Simulation summary

At the r2SCAN level, Sr₉Ni₂Pd₁₉ (space group R-3m, no. 166) shows an atomic volume of 19.6 Å^3/atom.

At the HSE06 level, B₂O₃ (boric oxide) (space group P2₁/m, no. 11) shows a calculated E_gap of 9.45 eV. Measurements on B2O3 (amorphous) find an optical gap of 7.2 eV.

According to r²SCAN+U, the (11-20) surface plane of La₇Mo₇O₃₀ (space group R-3, no. 148) has an E_surf of 0.47 J/m².

At the r2SCAN level, Ba2GeO3 (space group R-3m) shows a crystal density of 3.01 g/cm³, an E_hull (compound itself excluded from the hull) of 244 meV atom⁻¹ and a cohesive energy of 5.03 eV/atom.

At the r2SCAN level, Mg₃RuO₅ (space group Cmcm, no. 63) shows a calculated E_gap of 0.48 eV.

According to r2SCAN, the (01-12) surface plane of YRhW₃O₁₂ (space group R-3, no. 148) has an E_surf of 0.46 J/m².

According to r²SCAN+rVV10, Ag₂GaAlTe₄ (space group I-4, no. 82) has an atomic volume of 30.3 Å^3/atom.

According to r2SCAN, NiCoS₄ (space group P2₁/c, no. 14) has an atomic volume of 14.7 Å^3/atom.

At the r2SCAN level, MnCr2O4 (space group Fd-3m) shows a crystal density of 4.97 g/cm³, an E_hull (compound itself excluded from the hull) of -37 meV atom⁻¹ and a cohesive energy of 5.43 eV/atom. Experimentally, it has a density of 4.97 g/cm³ (cubic, 293 K).

At the r2SCAN level, Ti4MnIn2Al (space group P4/mmm) shows a maximum local magnetic moment of 3.49 μ_B, a saturation magnetisation μ_0M_s of 0.00 T, an absolute spin polarisation at the Fermi level of 0.00 % and a ferromagnetic stabilization energy relative to the lowest competing magnetic order of -52 meV per magnetic atom.

According to r²SCAN+rVV10, the (201) surface plane of Zn₉Be₂Mn₂As₂Te₁₀ (space group P-4m2, no. 115) (remark: may be polar) has an E_surf of 0.56 J/m².

According to r2SCAN, MgAl₂TiO₆ (space group P2₁, no. 4) has a crystal density of 3.73 g/cm³, an E_hull (compound itself excluded from the hull) of 24 meV atom⁻¹ and a cohesive energy of 6.31 eV/atom.

According to r²SCAN+rVV10, YCoGaTe5 (space group P1) has an atomic volume of 29.6 Å^3/atom.

According to r2SCAN, the (110) surface plane of CoMnN (space group P4/mmm, no. 123) has an E_surf of 1.29 J/m².

At the r²SCAN+rVV10 level, ZnGa(CN₂)N (space group P-42₁m, no. 113) shows a ΔHf of -0.33 eV/atom.

At the r2SCAN level, GeSi3 (space group P-4m2) shows a calculated E_gap of 0.55 eV.